First-principles data

Within LDA, VGe2 in I4/mmm is found to have an enthalpy of formation of -0.22 eV/atom.
Within r2SCAN+D3(BJ)-ATM, CsHTe in P21/m is found to have an enthalpy of formation of -0.68 eV/atom.
W2IrPt5 in Amm2 was studied in PET-OMat-S (machine-learned potential), where its enthalpy of formation equals -0.21 eV/atom.
Within LDA, Nb5Mn in Cmmm (remark: doubtful: it includes the strain energy of another functional's geometry) is found to have an enthalpy of formation of 0.02 eV/atom.
Within PBEsol, Cr4BC in P4/mbm (periodic 2/2 multilayer) is found to have an enthalpy of formation of -0.24 eV/atom.
Within MS1, Zr2MnZn in P4/mmm is found to have an enthalpy of formation of -0.26 eV/atom.
Sc2ZnSe in Cmcm was studied in PBEsol, where its enthalpy of formation equals -1.01 eV/atom.
Pd3S in Cmcm was studied in r2SCAN+SOC, where its enthalpy of formation equals -0.28 eV/atom.